Relaxed structures from a DFT study of the reaction O-SiHCl2* + NH3 → O-SiCl2(NH2)* + H2 (co-reactant's ligand exchange; following O-H* + SiHCl3 → O-SiHCl2* + HCl; the grafted Si is bonded to one O of the surface) on α-cristobalite SiO2(101) with 4.9 single silanols per nm²

They can include metastable forms, forms that only their symmetry keeps from distorting, and reference structures, such as a clean host or a free molecule. Many lattices were held, and may come from another functional. Learned potentials proposed many of the starting structures, and made any amorphous part.

A slab (2 Cl, 17 H, 1 N, 64 O and 33 Si atoms), relaxed in r2SCAN+rVV10 with the first 40 atoms held:
117
Lattice="12.8567 0 0 -2.0524 12.6918 0 0 0 27.5" pbc="T T F"
H 7.08 2.814 6
H 3.353 5.987 6
H -0.375 9.16 6
H 8.755 12.333 6
H 1.73 0.184 6.474
H 10.859 3.357 6.474
H 7.132 6.53 6.474
H 3.405 9.703 6.474
O 5.86 1.102 7.332
O 2.133 4.275 7.332
O 11.262 7.448 7.332
O 7.535 10.621 7.332
Si 6.589 2.542 7.355
Si 2.862 5.715 7.355
Si -0.866 8.888 7.355
Si 8.264 12.061 7.355
Si 2.254 0.294 7.843
O 9.266 0.518 7.774
Si 11.383 3.467 7.843
O 5.539 3.691 7.774
Si 7.656 6.64 7.843
O 1.812 6.864 7.774
Si 3.929 9.813 7.843
O 10.942 10.037 7.774
O 0 2.816 7.898
O 9.129 5.989 7.898
O 5.402 9.162 7.898
O 1.675 12.335 7.898
Si 5.232 0.017 8.345
O 2.383 1.84 8.29
Si 1.505 3.19 8.345
O 11.512 5.013 8.29
Si 10.634 6.363 8.345
O 7.785 8.186 8.29
Si 6.907 9.536 8.345
O 4.058 11.358 8.29
O 7.806 2.577 8.414
O 4.078 5.75 8.414
O 0.351 8.923 8.414
O 9.48 12.096 8.414
Si 9.108 1.72 8.848
Si 10.779 11.24 8.849
O 10.408 2.678 8.864
Si 5.376 4.89 8.854
O 6.679 5.847 8.867
Si 1.65 8.066 8.852
O 2.957 9.017 8.869
O -0.772 12.191 8.867
O 5.277 0.638 9.834
O 1.555 3.843 9.817
O 10.635 7 9.832
O 6.917 10.161 9.833
O 8.941 1.124 10.338
O 5.17 4.3 10.344
O 10.561 10.672 10.344
O 1.435 7.502 10.352
O 0.126 2.147 11.202
Si 4.628 0.371 11.283
Si 0.898 3.57 11.259
O 9.204 5.356 11.292
Si 10.006 6.759 11.299
O 5.527 8.493 11.315
Si 6.296 9.918 11.299
O 1.801 11.643 11.256
O 3.596 1.568 11.616
O -0.132 4.761 11.606
O 9.007 7.971 11.68
O 5.273 11.121 11.651
Si 9.456 1.363 11.855
Si 5.681 4.473 11.873
Si 1.943 7.671 11.879
Si -1.748 10.875 11.854
O 3.419 7.04 12.047
O -0.289 10.211 12.008
O 10.922 0.734 12.099
O 7.153 3.843 12.059
O 9.575 2.929 12.208
O -1.591 12.437 12.24
Si 12.468 1.114 12.346
O 5.801 6.038 12.263
O 2.076 9.222 12.319
O 5.791 0.4 12.414
O 2.059 3.576 12.386
Si 8.678 4.265 12.377
O 11.196 6.758 12.394
Si 4.952 7.403 12.372
O 7.48 9.969 12.396
Si 1.234 10.607 12.372
O 8.405 0.6 12.815
Si 3.367 2.698 12.755
O 4.644 3.687 12.839
Si -0.356 5.878 12.76
O 0.921 6.873 12.846
Si 8.809 9.13 12.788
Si 5.097 12.288 12.756
O 10.073 10.136 12.852
O -0.174 1.813 13.806
O 1.384 11.304 13.828
O 8.77 4.848 13.882
O 5.038 8.014 13.885
H 0.733 1.781 14.148
O 3.008 1.976 14.171
H 9.637 5.099 14.223
O -0.67 5.156 14.182
O 8.567 8.414 14.227
O 4.96 11.608 14.213
H 3.357 1.086 14.31
H -0.436 4.223 14.262
H 5.913 8.041 14.294
H 1.974 10.825 14.464
H 3.498 9.123 14.895
H 8.65 8.958 15.015
N 3.238 9.939 15.45
Si 4.532 11.041 15.638
H 2.786 9.633 16.304
Cl 6.197 10.193 16.482
Cl 3.888 12.527 16.859

A slab (2 Cl, 17 H, 1 N, 64 O and 33 Si atoms), relaxed in r2SCAN+rVV10 with the first 40 atoms held:
117
Lattice="12.8567 0 0 -2.0524 12.6918 0 0 0 27.5" pbc="T T F"
H 7.08 2.814 6
H 3.353 5.987 6
H -0.375 9.16 6
H 8.755 12.333 6
H 1.73 0.184 6.474
H 10.859 3.357 6.474
H 7.132 6.53 6.474
H 3.405 9.703 6.474
O 5.86 1.102 7.332
O 2.133 4.275 7.332
O 11.262 7.448 7.332
O 7.535 10.621 7.332
Si 6.589 2.542 7.355
Si 2.862 5.715 7.355
Si -0.866 8.888 7.355
Si 8.264 12.061 7.355
Si 2.254 0.294 7.843
O 9.266 0.518 7.774
Si 11.383 3.467 7.843
O 5.539 3.691 7.774
Si 7.656 6.64 7.843
O 1.812 6.864 7.774
Si 3.929 9.813 7.843
O 10.942 10.037 7.774
O 0 2.816 7.898
O 9.129 5.989 7.898
O 5.402 9.162 7.898
O 1.675 12.335 7.898
Si 5.232 0.017 8.345
O 2.383 1.84 8.29
Si 1.505 3.19 8.345
O 11.512 5.013 8.29
Si 10.634 6.363 8.345
O 7.785 8.186 8.29
Si 6.907 9.536 8.345
O 4.058 11.358 8.29
O 7.806 2.577 8.414
O 4.078 5.75 8.414
O 0.351 8.923 8.414
O 9.48 12.096 8.414
Si 10.78 11.239 8.849
Si 9.109 1.722 8.851
O 10.41 2.677 8.864
Si 5.377 4.892 8.858
O 6.68 5.849 8.865
Si 1.644 8.064 8.851
O 2.955 9.013 8.87
O -0.772 12.192 8.867
O 5.272 0.634 9.837
O 1.552 3.843 9.817
O 10.666 7.02 9.817
O 6.92 10.12 9.852
O 1.368 7.5 10.338
O 10.569 10.669 10.344
O 8.943 1.157 10.356
O 5.193 4.314 10.357
O 0.146 2.127 11.204
O 9.206 5.353 11.209
Si 4.635 0.37 11.292
Si 0.898 3.561 11.258
Si 10.01 6.757 11.261
Si 6.307 9.917 11.331
O 1.826 11.631 11.28
O 5.503 8.523 11.425
O 3.595 1.558 11.63
O -0.153 4.734 11.607
O 8.999 7.962 11.628
O 5.324 11.165 11.638
Si 9.458 1.396 11.874
Si 5.676 4.513 11.894
O 3.392 6.967 11.897
Si 1.926 7.628 11.851
Si -1.742 10.859 11.856
O -0.277 10.209 12.009
O 10.922 0.765 12.117
O 7.16 3.911 12.113
O 9.571 2.962 12.248
O 5.77 6.068 12.307
O 2.074 9.177 12.307
O -1.606 12.418 12.256
O 5.804 0.413 12.415
Si 12.477 1.11 12.357
O 2.06 3.581 12.382
Si 8.698 4.318 12.356
O 11.177 6.748 12.379
Si 4.86 7.406 12.422
O 7.499 9.964 12.431
Si 1.256 10.567 12.366
Si -0.377 5.863 12.749
O 8.409 0.637 12.842
Si 3.369 2.705 12.754
O 4.65 3.685 12.839
O 0.911 6.837 12.837
Si 8.825 9.093 12.772
O 10.088 10.094 12.842
Si 5.113 12.309 12.756
O -0.149 1.812 13.812
O 8.905 5.026 13.812
O 1.411 11.277 13.825
O 4.698 7.915 13.93
H 0.76 1.779 14.147
O 2.998 1.999 14.178
H 9.81 5.004 14.157
O -0.748 5.144 14.163
O 8.613 8.412 14.234
O 4.942 11.597 14.196
H -0.412 4.25 14.302
H 8.593 7.447 14.269
H 3.39 1.135 14.351
H 5.293 8.509 14.441
H 1.862 10.795 14.527
H 7.062 9.585 15.215
N 6.125 9.608 15.613
Si 5.259 11.075 15.671
H 6.119 9.055 16.462
Cl 3.485 10.656 16.598
Cl 6.186 12.556 16.711

A slab (2 Cl, 17 H, 1 N, 64 O and 33 Si atoms), relaxed in r2SCAN+rVV10 with the first 40 atoms held:
117
Lattice="12.8567 0 0 -2.0524 12.6918 0 0 0 27.5" pbc="T T F"
H 7.08 2.814 6
H 3.353 5.987 6
H -0.375 9.16 6
H 8.755 12.333 6
H 1.73 0.184 6.474
H 10.859 3.357 6.474
H 7.132 6.53 6.474
H 3.405 9.703 6.474
O 5.86 1.102 7.332
O 2.133 4.275 7.332
O 11.262 7.448 7.332
O 7.535 10.621 7.332
Si 6.589 2.542 7.355
Si 2.862 5.715 7.355
Si -0.866 8.888 7.355
Si 8.264 12.061 7.355
Si 2.254 0.294 7.843
O 9.266 0.518 7.774
Si 11.383 3.467 7.843
O 5.539 3.691 7.774
Si 7.656 6.64 7.843
O 1.812 6.864 7.774
Si 3.929 9.813 7.843
O 10.942 10.037 7.774
O 0 2.816 7.898
O 9.129 5.989 7.898
O 5.402 9.162 7.898
O 1.675 12.335 7.898
Si 5.232 0.017 8.345
O 2.383 1.84 8.29
Si 1.505 3.19 8.345
O 11.512 5.013 8.29
Si 10.634 6.363 8.345
O 7.785 8.186 8.29
Si 6.907 9.536 8.345
O 4.058 11.358 8.29
O 7.806 2.577 8.414
O 4.078 5.75 8.414
O 0.351 8.923 8.414
O 9.48 12.096 8.414
Si 9.109 1.722 8.848
O 10.409 2.678 8.865
Si 5.379 4.892 8.854
O 6.679 5.85 8.866
Si 1.65 8.066 8.853
O 2.955 9.019 8.868
Si 10.776 11.237 8.852
O -0.773 12.189 8.868
O 5.255 0.631 9.84
O 1.54 3.835 9.822
O 10.669 7.018 9.817
O 6.913 10.163 9.833
O 8.941 1.15 10.348
O 1.445 7.489 10.35
O 10.533 10.665 10.342
O 5.194 4.312 10.352
O 0.125 2.139 11.234
O 9.18 5.368 11.204
Si 4.594 0.395 11.293
Si 0.88 3.572 11.266
Si 9.987 6.771 11.252
O 5.458 8.546 11.314
Si 6.268 9.949 11.293
O 1.742 11.681 11.285
O 3.594 1.62 11.623
O -0.159 4.763 11.6
O 8.977 7.982 11.591
O 5.28 11.184 11.625
Si 9.441 1.401 11.868
Si 5.677 4.528 11.885
Si 1.919 7.682 11.886
Si 11.06 10.842 11.864
O -0.331 10.193 12
O 10.898 0.768 12.134
O 7.152 3.922 12.131
O 3.39 7.058 12.112
O 9.564 2.97 12.221
O 5.787 6.099 12.25
O 2.045 9.24 12.293
O -1.65 12.403 12.26
O 5.758 0.419 12.424
Si 12.455 1.105 12.376
O 2.04 3.61 12.394
Si 8.696 4.325 12.353
O 11.142 6.758 12.385
Si 4.925 7.456 12.393
O 7.443 9.968 12.402
Si 1.184 10.611 12.378
Si -0.398 5.889 12.742
O 8.367 0.664 12.823
Si 3.361 2.75 12.763
O 4.634 3.746 12.843
O 0.874 6.887 12.835
Si 8.751 9.086 12.757
O 10.031 10.07 12.849
Si 5.08 12.326 12.751
O -0.163 1.791 13.836
O 8.926 5.013 13.814
O 1.308 11.268 13.848
O 5.06 8.068 13.901
H 0.743 1.735 14.177
O 3 2.058 14.191
H 9.833 4.967 14.153
O -0.754 5.17 14.161
H 5.963 8.2 14.225
O 8.396 8.347 14.163
O 4.963 11.613 14.195
H -0.378 4.296 14.321
H 8.725 7.448 14.288
H 3.505 1.283 14.467
H 1.904 10.798 14.482
H 3.62 9.267 14.999
N 3.232 10.062 15.51
Si 4.326 11.369 15.64
Cl 5.333 0.315 16.269
H 2.797 9.736 16.364
Cl 5.836 11.06 16.964

A slab (2 Cl, 17 H, 1 N, 64 O and 33 Si atoms), relaxed in r2SCAN+rVV10 with the first 40 atoms held:
117
Lattice="12.8567 0 0 -2.0524 12.6918 0 0 0 27.5" pbc="T T F"
H 7.08 2.814 6
H 3.353 5.987 6
H -0.375 9.16 6
H 8.755 12.333 6
H 1.73 0.184 6.474
H 10.859 3.357 6.474
H 7.132 6.53 6.474
H 3.405 9.703 6.474
O 5.86 1.102 7.332
O 2.133 4.275 7.332
O 11.262 7.448 7.332
O 7.535 10.621 7.332
Si 6.589 2.542 7.355
Si 2.862 5.715 7.355
Si -0.866 8.888 7.355
Si 8.264 12.061 7.355
Si 2.254 0.294 7.843
O 9.266 0.518 7.774
Si 11.383 3.467 7.843
O 5.539 3.691 7.774
Si 7.656 6.64 7.843
O 1.812 6.864 7.774
Si 3.929 9.813 7.843
O 10.942 10.037 7.774
O 0 2.816 7.898
O 9.129 5.989 7.898
O 5.402 9.162 7.898
O 1.675 12.335 7.898
Si 5.232 0.017 8.345
O 2.383 1.84 8.29
Si 1.505 3.19 8.345
O 11.512 5.013 8.29
Si 10.634 6.363 8.345
O 7.785 8.186 8.29
Si 6.907 9.536 8.345
O 4.058 11.358 8.29
O 7.806 2.577 8.414
O 4.078 5.75 8.414
O 0.351 8.923 8.414
O 9.48 12.096 8.414
Si 10.78 11.239 8.849
Si 9.109 1.723 8.85
O 10.41 2.678 8.865
Si 5.377 4.892 8.858
O 6.68 5.848 8.865
Si 1.643 8.064 8.851
O 2.955 9.013 8.87
O -0.772 12.192 8.867
O 5.269 0.631 9.839
O 1.55 3.842 9.817
O 10.666 7.02 9.817
O 6.923 10.12 9.853
O 1.368 7.497 10.336
O 10.569 10.67 10.344
O 8.945 1.158 10.355
O 5.194 4.316 10.358
O 0.145 2.125 11.204
O 9.204 5.352 11.205
Si 4.631 0.369 11.295
Si 0.895 3.56 11.258
Si 10.008 6.756 11.259
Si 6.303 9.914 11.329
O 1.816 11.633 11.285
O 5.495 8.522 11.415
O 3.597 1.561 11.634
O -0.158 4.731 11.607
O 8.996 7.961 11.624
O 5.322 11.164 11.636
Si 1.923 7.625 11.85
Si 9.457 1.397 11.874
Si 5.676 4.516 11.895
O 3.389 6.964 11.901
Si -1.746 10.859 11.858
O -0.283 10.206 12.015
O 10.92 0.764 12.119
O 7.16 3.913 12.115
O 9.57 2.962 12.248
O 5.769 6.072 12.305
O 2.069 9.175 12.303
O -1.609 12.417 12.261
O 5.799 0.406 12.419
Si 12.476 1.11 12.36
O 2.058 3.582 12.382
Si 8.699 4.319 12.355
O 11.173 6.747 12.379
Si 4.857 7.409 12.419
O 7.489 9.954 12.436
Si 1.251 10.564 12.367
Si -0.382 5.861 12.748
O 8.404 0.639 12.837
Si 3.368 2.71 12.756
O 4.65 3.69 12.84
O 0.907 6.834 12.835
Si 8.821 9.089 12.77
O 10.08 10.094 12.84
Si 5.112 12.306 12.756
O -0.15 1.815 13.814
O 8.909 5.03 13.809
O 1.412 11.267 13.83
O 4.7 7.924 13.926
H 0.76 1.783 14.146
O 2.995 2.009 14.181
H 9.815 5.003 14.154
O -0.754 5.144 14.163
O 8.617 8.401 14.231
O 4.949 11.592 14.196
H -0.416 4.251 14.305
H 8.605 7.435 14.263
H 3.405 1.157 14.373
H 5.295 8.521 14.434
H 1.838 10.766 14.533
H 7.095 9.513 15.212
N 6.159 9.599 15.605
Si 5.389 11.119 15.659
H 6.117 9.06 16.462
Cl 6.517 12.584 16.508
Cl 3.695 10.859 16.769
